trigonal Al<sub>3</sub>PAs<sub>2</sub> (P3m1) was studied in GFN1-xTB (tight binding), where its shear modulus (Hill average) equals 31.05 GPa, its Young's modulus (Hill average) equals 80.90 GPa, its elastic constant C11 equals 117.8 GPa, its elastic constant C12 equals 47.86 GPa, its elastic constant C13 equals 39.34 GPa and its elastic constant C33 equals 125.9 GPa.
hexagonal Mg<sub>6</sub>BSi<sub>2</sub> (P-62m) was studied in PBEsol (remark: doubtful: it includes the strain energy of another functional's geometry), where its formation energy equals 0.03 eV per atom.
Within r2SCAN, rhombohedral HfSiO<sub>4</sub> (R-3m) ((0001) biaxial strain, ε = +0.75%) (remark: doubtful) is found to have a hole mass (harmonic mean over directions) of 1.905 m_e.
hexagonal Pt<sub>6</sub>GeSi<sub>2</sub> (P-62m) was studied in PBE, where its computed band gap equals 0.00 eV.